[GGA-PBEsol] trigonal N3 Nb1 Zr2 (P-3m1, No. 164), biaxially strained by +1% in the (0001) plane: electronic density of states near the Fermi level (within about 0.2 eV) = 0.375 states/eV per atom, strain energy per atom = 3.164 meV per atom, mean biaxial stress (tension positive) = 4.546 GPa
[GGA-PBEsol] orthorhombic Au1 Ni5 Sn2 (Amm2, No. 38), -4.5% [010] uniaxial strain, lateral dimensions fixed: electronic density of states near the Fermi level (within about 0.2 eV) = 0.513 states/eV per atom, strain energy per atom = 25.94 meV per atom, uniaxial stress (+ tensile, − compressive) = -14.78 GPa
[LDA] MnPtGa (P63/mmc): electronic density of states near the Fermi level (within about 0.2 eV) = 0.530 states/eV per atom, spin polarization near the Fermi level = -30.43 %, maximum local spin moment = 2.978 μB
[GGA-PBEsol] monoclinic Cu1 In2 (C2/m, No. 12): electronic density of states near the Fermi level (within about 0.2 eV) = 0.342 states/eV per atom, average vF = 10.76 10⁵ m/s
[vdW-DF-C09] orthorhombic Al2 Pt1 Ti1 (Pmc2₁, No. 26): electronic density of states near the Fermi level (within about 0.2 eV) = 0.740 states/eV per atom
[LDA] rhombohedral Fe1 Pd1 (R-3m, No. 166), biaxially strained by -3% in the (0001) plane: electronic density of states near the Fermi level (within about 0.2 eV) = 0.785 states/eV per atom, average vF = 4.319 10⁵ m/s, spin polarization near the Fermi level = -48.60 %, maximum local spin moment = 2.693 μB; vs measured: unstrained Fe1 Pd1 (CuAu (L1_0) type, ordered, P4/mmm): ordered moment = 2.9 μB (for Fe, extrapolated to 0 K, neutron diffraction and magnetization)
[GGA-PBE] hexagonal Hf1 N2 Nb1 (P-6m2, No. 187), using the HfMoN₂ cell parameters: electronic density of states near the Fermi level (within about 0.2 eV) = 0.489 states/eV per atom, average vF = 5.484 10⁵ m/s
[r²SCAN+D3(BJ)] trigonal Al1 B2 N2 P1 (P3m1, No. 156): electronic density of states near the Fermi level (within about 0.2 eV) = 0.114 states/eV per atom
[RPBE+D3] trigonal Ag3 Au1 In4 (P3m1, No. 156): electronic density of states near the Fermi level (within about 0.2 eV) = 0.322 states/eV per atom
[GGA-PBEsol] rhombohedral Ag1 Cu1 Ni4 Sn2 (R-3m, No. 166), +1.5% (10-10) biaxial strain, out-of-plane dimension fixed: electronic density of states near the Fermi level (within about 0.2 eV) = 0.602 states/eV per atom
[revPBE] cubic Ge (Ia-3, No. 206), at a pressure of 3 GPa: electronic density of states near the Fermi level (within about 0.2 eV) = 0.178 states/eV per atom
[GGA-PBE] orthorhombic Ba1 Pb1 (Cmcm, No. 63), biaxially strained by +1.6% in the (001) plane: electronic density of states near the Fermi level (within about 0.2 eV) = 0.435 states/eV per atom
[vdW-DF-cx] orthorhombic Ag3 W4 (Fmm2, No. 42): electronic density of states near the Fermi level (within about 0.2 eV) = 0.609 states/eV per atom
[r²SCAN] PtTi3Si4 (Amm2), on the lattice of PtNi3Si4: electronic density of states near the Fermi level (within about 0.2 eV) = 0.577 states/eV per atom
[PBEsol+SOC] tetragonal Bi1 In1 (P4/nmm, No. 129), +2.4% axial strain in the [001] direction: electronic density of states near the Fermi level (within about 0.2 eV) = 0.190 states/eV per atom, average vF = 4.838 10⁵ m/s
[LDA] hexagonal B2 C2 Ge3 Hg3 (P-6m2, No. 187): electronic density of states near the Fermi level (within about 0.2 eV) = 0.283 states/eV per atom